DFT results

According to r2SCAN+rVV10, the reaction Mg(C5H5)2(g) + NH2* → NH(MgC5H5)* + C5H6(g) (exchange with a surface group; the two bonds swap partners) at a surface Ga atom on otherwise H-covered In0.25Ga0.75N(0001) (H on three top atoms in four, a neighbouring Ga bears H, 1.11 nm² cell) (remark: one random arrangement of the alloy) has a d_Mg-N (new bond, final state) of 2.01 Å.
At the r2SCAN+rVV10 level, the reaction Mg(C5H5)2(g) + NH2* → NH(MgC5H5)* + C5H6(g) (exchange with a surface group; the two bonds swap partners) at a surface In atom on otherwise clean InN(10-10) (a neighbouring N bears H, 1.61 nm² cell) (remark: the surface rearranged as it relaxed) shows a d_Mg-N (new bond, final state) of 2.09 Å.